Calculated properties

Q: What does r²SCAN give for V4Ru5Zn [P4/mmm]?
A: The principal EFG component V_zz at the Zn site is -1.06 ×10²¹ V/m², the EFG asymmetry (Zn) is 0.00, the absolute value of eQV_zz/h at the zinc nucleus is 3.11 MHz and the highest-frequency Zn NQR line is 0.934 MHz.

Task: estimate the r²SCAN result for AgCrTiS4 [I212121].
Answer: principal EFG component V_zz at the Ag site -1.86 ×10²¹ V/m², EFG asymmetry (Ag) 0.47, principal EFG component V_zz at the Cr site -0.95 ×10²¹ V/m², EFG asymmetry (Cr) 0.28, absolute value of eQV_zz/h at the chromium nucleus 3.46 MHz and highest-frequency Cr NQR line 1.75 MHz